Compound & Symmetry & Case & Functional & Remark & Isotropic component of the ¹H hyperfine tensor [MHz] & Electron–nuclear dipolar coupling A$_{dip}$ of ¹H (A∥ = A$_{iso}$ + 2A_dip) [MHz] & Site spin magnetisation (Voronoi-cell integration) [electrons] \\
\hline
ferroelectric orthorhombic HfO$_2$ & - & H interstitial defect complexed with Hf-site Ta (H$_{\mathrm{i}}$–Ta$_{\mathrm{Hf}}$), charge -1, spin 1/2, about C1 symmetry, nucleus: H with 1 Ta at 1.82 Å and 2 Hf at 2.02 to 2.44 Å, part of the defect, 1.82 Å from the atom with the most spin & r2SCAN on HSE06 geometries & the electron may be partly the host's own & -23.6 & 7.49 & 0.047 \\
h-BN & P63/mmc & Mg on B's site next to interstitial H, at the measured lattice, charge +1, spin 1/2, about C1 symmetry, nucleus: H with 1 N at 1.02 Å and 1 Mg at 2.12 Å, part of the defect, 2.28 Å from the atom with the most spin & PBEsol on HSE06 geometries & - & 0.64 & 3.32 & 0.012 \\
AlN & - & H interstitial defect complexed with Al-site Ca (H$_{\mathrm{i}}$–Ca$_{\mathrm{Al}}$), charge -1, spin 1/2, about Cs symmetry, nucleus: H with 3 Al at 2.00 to 2.10 Å, 4 N at 2.13 to 2.29 Å and 1 Ca at 2.27 Å, part of the defect and with the most spin & PBEsol on HSE06 geometries & this charge is never the stable one & 905 & 2.12 & 0.448 \\